DFT results

compound & space group & system & method & remark & result & measured \\
\hline
tetragonal Cu4MnTe4(001) surface & I-42m & 11.8 Å film & DFT (r2SCAN) & - & electron work function 4.62 eV & - \\
monoclinic ordered SiS1.5Se0.5 & Cm & O-for-S substitution (site 1 of 3), 16.7% O & PBEsol+D3(BJ) & - & calculated largest gap near EF 2.359 eV; calculated E_LUMO − E_HOMO 2.359 eV & - \\
tetragonal Zr2PdAl(110) surface & P4/mmm & 4.2 Å film & hybrid DFT (HSE06) & doubtful: it includes the strain energy of another functional's geometry & surface energy γ 1.62 J/m^2 & - \\
monoclinic YHOSe(100) surface & P21/m & 20.6 Å film & DFT (LDA) & - & ionization energy 5.36 eV & - \\
Sr3Al2Hf3O12 & R3 & neutral Hf-on-Al antisite (site 2 of 2), 40-atom cell, from the pure elements & DFT (PBEsol) & - & ΔEf 0.51 eV & - \\
orthorhombic Li2SiO3 & Cmc21 & neutral H at an interstitial site, 36-atom cell & DFT (PBEsol) & - & displacement d_max of the most displaced host atom 0.702 angstrom & - \\
CrGe & P6/mmm & (10-10) surface, 10.0 Å film & DFT (LDA) & - & DOS near EF (about ±0.2 eV) 0.777 states/eV per atom & - \\
tetragonal Ge5C3 & I-42m & - & rev-vdW-DF2 & - & ΔHf 0.54 eV atom⁻¹ & - \\
sodalite-type Ca4Al6O13 & - & Rh-for-Al substitution, 1 in 12 & r²SCAN+D3(BJ) & - & substitution energy 8.51 eV & - \\
rhombohedral SrPdGa2(11-20) surface & R-3m & 10.8 Å film & DFT (PBEsol) & - & electron work function 3.70 eV & - \\
MgCd2S2Te & P3m1 & - & PET-MAD-S 1.6 (machine-learned potential) & - & incompressibility 50 GPa & - \\
Mn3Ge & Pm-3m & - & WC & - & DOS near EF (about ±0.2 eV) 1.124 states/eV per atom; mean Fermi speed 1.880 10⁵ m/s; near-EF spin polarization 58.61 %; maximum local spin moment 1.740 μB & Mn3Ge (D0_19, P63/mmc): ordered moment = 2.4 μB (for Mn, 77 K, composition Mn3.4Ge) \\
cubic Fr2LiInCl6 & Fm-3m & neutral vacancy on the Fr sublattice, 30-atom cell, from the pure elements & hybrid DFT (HSE06) & doubtful: it includes the strain energy of another functional's geometry & ΔEf 6.29 eV & - \\
tetragonal KAg2SbSe4(100) surface & I-42m & 7.0 Å film & hybrid DFT (HSE06) & doubtful: the cells may differ in a second way, such as a distortion that only some of them made, so their differences needn't come from the stated change & nearest-neighbor distance averaged over all atoms 2.630 angstrom & - \\
orthorhombic GeO2 & Pna21 & - & HSEsol & - & calculated electronic band gap 5.61 eV & GeO2 (rutile, P42/mnm): band gap = 4.68 eV \\
rhombohedral Ti7MoC4 & R3m & - & r²SCAN-L & - & DOS near EF (about ±0.4 eV) 0.670 states/eV per atom & - \\